TASK on r2SCAN geometries gives Ge (Fd-3m) with B on 3.12% of the Ge sites (1.4×10²¹ cm⁻³) (periodic array of neutral dopants, at the undoped r2SCAN lattice, no spin-orbit coupling, conduction band edge taken at L) (remark: not checked against measurements) an energy of the conduction valley at Γ relative to the band edge (undoped host) of -0.077 eV, a change on doping in the energy of the conduction valley at Γ relative to the band edge of -0.007 eV, an energy of the conduction valley at 0.81 of the way from Γ to X relative to the band edge (undoped host) of 0.439 eV and a change on doping in the energy of the conduction valley at 0.81 of the way from Γ to X relative to the band edge of 0.024 eV.
LAK on r2SCAN geometries predicts that Ge (Fd-3m) doped with 0.463 at.% substitutional Sn (2.0×10²⁰ cm⁻³) (periodically doped with neutral impurities, r2SCAN cell parameters from before doping, excluding SOC, CB edge read at the L point) (remark: not checked against measurements) has an energy of the conduction valley at Γ relative to the band edge (undoped host) of 0.032 eV, a change on doping in the energy of the conduction valley at Γ relative to the band edge of 0.000 eV, an energy of the conduction valley at 0.81 of the way from Γ to X relative to the band edge (undoped host) of 0.301 eV and a change on doping in the energy of the conduction valley at 0.81 of the way from Γ to X relative to the band edge of -0.006 eV.
TASK on r2SCAN geometries gives Tl-substituted Ge (Fd-3m, dopant site fraction 3.12%, dopant density 1.4×10²¹ cm⁻³) (neutral dopants arranged periodically, fixed undoped r2SCAN cell, without spin-orbit interaction, Ec evaluated at L) (remark: not checked against measurements) an energy of the conduction valley at Γ relative to the band edge (undoped host) of -0.077 eV, a change on doping in the energy of the conduction valley at Γ relative to the band edge of -0.002 eV, an energy of the conduction valley at 0.81 of the way from Γ to X relative to the band edge (undoped host) of 0.439 eV and a change on doping in the energy of the conduction valley at 0.81 of the way from Γ to X relative to the band edge of -0.008 eV.
HSE06 on r2SCAN geometries predicts that Ge (Fd-3m) doped with 1.85 at.% substitutional Sb (8.1×10²⁰ cm⁻³) (periodically doped with neutral impurities, r2SCAN cell parameters from before doping, excluding SOC, CB edge read at the L point) (remark: not checked against measurements) has an energy of the conduction valley at Γ relative to the band edge (undoped host) of -0.035 eV, a change on doping in the energy of the conduction valley at Γ relative to the band edge of 0.019 eV, an energy of the conduction valley at 0.81 of the way from Γ to X relative to the band edge (undoped host) of 0.318 eV and a change on doping in the energy of the conduction valley at 0.81 of the way from Γ to X relative to the band edge of -0.002 eV.
HSE06 on r2SCAN geometries predicts that Ge:Sn (Fd-3m, 3.12 at.% substitutional, N_Sn = 1.4×10²¹ cm⁻³) (periodically doped with neutral impurities, r2SCAN cell parameters from before doping, excluding SOC, CB edge read at the L point) (remark: not checked against measurements) has an energy of the conduction valley at Γ relative to the band edge (undoped host) of -0.047 eV, a change on doping in the energy of the conduction valley at Γ relative to the band edge of 0.020 eV, an energy of the conduction valley at 0.81 of the way from Γ to X relative to the band edge (undoped host) of 0.323 eV and a change on doping in the energy of the conduction valley at 0.81 of the way from Γ to X relative to the band edge of -0.038 eV.
LAK on r2SCAN geometries gives Ge:Te (Fd-3m, 3.12 at.% substitutional, N_Te = 1.4×10²¹ cm⁻³) (periodically doped with neutral impurities, r2SCAN cell parameters from before doping, excluding SOC, CB edge read at the L point) (remark: not checked against measurements) an energy of the conduction valley at Γ relative to the band edge (undoped host) of 0.032 eV, an energy of the conduction valley at 0.81 of the way from Γ to X relative to the band edge (undoped host) of 0.301 eV and a change on doping in the energy of the conduction valley at 0.81 of the way from Γ to X relative to the band edge of -0.112 eV.
r2SCAN meta-GGA predicts that Ge (Fd-3m) doped with 0.781 at.% substitutional Si (3.4×10²⁰ cm⁻³) (periodically doped with neutral impurities, r2SCAN cell parameters from before doping, excluding SOC, CB edge read at the L point) (remark: not checked against measurements) has an energy of the conduction valley at Γ relative to the band edge (undoped host) of -0.062 eV, a change on doping in the energy of the conduction valley at Γ relative to the band edge of 0.010 eV, an energy of the conduction valley at 0.81 of the way from Γ to X relative to the band edge (undoped host) of 0.346 eV and a change on doping in the energy of the conduction valley at 0.81 of the way from Γ to X relative to the band edge of -0.006 eV.
LAK on r2SCAN geometries predicts that Ge (Fd-3m) doped with 1.56 at.% substitutional Si (6.8×10²⁰ cm⁻³) (periodically doped with neutral impurities, r2SCAN cell parameters from before doping, excluding SOC, CB edge read at the L point) (remark: not checked against measurements) has an energy of the conduction valley at Γ relative to the band edge (undoped host) of 0.032 eV, a change on doping in the energy of the conduction valley at Γ relative to the band edge of 0.019 eV, an energy of the conduction valley at 0.81 of the way from Γ to X relative to the band edge (undoped host) of 0.301 eV and a change on doping in the energy of the conduction valley at 0.81 of the way from Γ to X relative to the band edge of -0.012 eV.
LAK on r2SCAN geometries predicts that Ge (Fd-3m) with In on 3.12% of the Ge sites (1.4×10²¹ cm⁻³) (periodic array of neutral dopants, at the undoped r2SCAN lattice, no spin-orbit coupling, conduction band edge taken at L) (remark: not checked against measurements) has an energy of the conduction valley at Γ relative to the band edge (undoped host) of 0.032 eV, a change on doping in the energy of the conduction valley at Γ relative to the band edge of -0.002 eV, an energy of the conduction valley at 0.81 of the way from Γ to X relative to the band edge (undoped host) of 0.301 eV and a change on doping in the energy of the conduction valley at 0.81 of the way from Γ to X relative to the band edge of -0.010 eV.
TASK on r2SCAN geometries predicts that Ge (Fd-3m) doped with 0.781 at.% substitutional Sb (3.4×10²⁰ cm⁻³) (periodically doped with neutral impurities, r2SCAN cell parameters from before doping, excluding SOC, CB edge read at the L point) (remark: not checked against measurements) has an energy of the conduction valley at Γ relative to the band edge (undoped host) of -0.077 eV, a change on doping in the energy of the conduction valley at Γ relative to the band edge of 0.014 eV, an energy of the conduction valley at 0.81 of the way from Γ to X relative to the band edge (undoped host) of 0.439 eV and a change on doping in the energy of the conduction valley at 0.81 of the way from Γ to X relative to the band edge of -0.013 eV.
TASK on r2SCAN geometries gives Ge (Fd-3m) with Sn on 0.781% of the Ge sites (3.4×10²⁰ cm⁻³) (periodic array of neutral dopants, at the undoped r2SCAN lattice, no spin-orbit coupling, conduction band edge taken at L) (remark: not checked against measurements) an energy of the conduction valley at Γ relative to the band edge (undoped host) of -0.077 eV, a change on doping in the energy of the conduction valley at Γ relative to the band edge of 0.007 eV, an energy of the conduction valley at 0.81 of the way from Γ to X relative to the band edge (undoped host) of 0.439 eV and a change on doping in the energy of the conduction valley at 0.81 of the way from Γ to X relative to the band edge of -0.008 eV.
LAK on r2SCAN geometries predicts that Ge (Fd-3m) doped with 1.56 at.% substitutional C (6.8×10²⁰ cm⁻³) (periodically doped with neutral impurities, r2SCAN cell parameters from before doping, excluding SOC, CB edge read at the L point) (remark: not checked against measurements) has an energy of the conduction valley at Γ relative to the band edge (undoped host) of 0.032 eV, an energy of the conduction valley at 0.81 of the way from Γ to X relative to the band edge (undoped host) of 0.301 eV and a change on doping in the energy of the conduction valley at 0.81 of the way from Γ to X relative to the band edge of 0.030 eV.
LAK on r2SCAN geometries predicts that Ge (Fd-3m) doped with 1.85 at.% substitutional Si (8.1×10²⁰ cm⁻³) (periodically doped with neutral impurities, r2SCAN cell parameters from before doping, excluding SOC, CB edge read at the L point) (remark: not checked against measurements) has an energy of the conduction valley at Γ relative to the band edge (undoped host) of 0.032 eV, a change on doping in the energy of the conduction valley at Γ relative to the band edge of 0.016 eV, an energy of the conduction valley at 0.81 of the way from Γ to X relative to the band edge (undoped host) of 0.300 eV and a change on doping in the energy of the conduction valley at 0.81 of the way from Γ to X relative to the band edge of -0.018 eV.
r2SCAN meta-GGA predicts that Ge (Fd-3m) doped with 0.463 at.% substitutional B (2.0×10²⁰ cm⁻³) (periodically doped with neutral impurities, r2SCAN cell parameters from before doping, excluding SOC, CB edge read at the L point) (remark: not checked against measurements) has an energy of the conduction valley at Γ relative to the band edge (undoped host) of -0.062 eV, a change on doping in the energy of the conduction valley at Γ relative to the band edge of -0.002 eV, an energy of the conduction valley at 0.81 of the way from Γ to X relative to the band edge (undoped host) of 0.346 eV and a change on doping in the energy of the conduction valley at 0.81 of the way from Γ to X relative to the band edge of 0.003 eV.
TASK on r2SCAN geometries predicts that Ge (Fd-3m) doped with 1.56 at.% substitutional In (6.8×10²⁰ cm⁻³) (periodically doped with neutral impurities, r2SCAN cell parameters from before doping, excluding SOC, CB edge read at the L point) (remark: not checked against measurements) has an energy of the conduction valley at Γ relative to the band edge (undoped host) of -0.077 eV, a change on doping in the energy of the conduction valley at Γ relative to the band edge of 0.015 eV, an energy of the conduction valley at 0.81 of the way from Γ to X relative to the band edge (undoped host) of 0.439 eV and a change on doping in the energy of the conduction valley at 0.81 of the way from Γ to X relative to the band edge of -0.018 eV.
TASK on r2SCAN geometries gives Ge (Fd-3m) doped with 1.56 at.% substitutional As (6.8×10²⁰ cm⁻³) (periodically doped with neutral impurities, r2SCAN cell parameters from before doping, excluding SOC, CB edge read at the L point) (remark: not checked against measurements) an energy of the conduction valley at Γ relative to the band edge (undoped host) of -0.077 eV, a change on doping in the energy of the conduction valley at Γ relative to the band edge of -0.022 eV, an energy of the conduction valley at 0.81 of the way from Γ to X relative to the band edge (undoped host) of 0.439 eV and a change on doping in the energy of the conduction valley at 0.81 of the way from Γ to X relative to the band edge of -0.014 eV.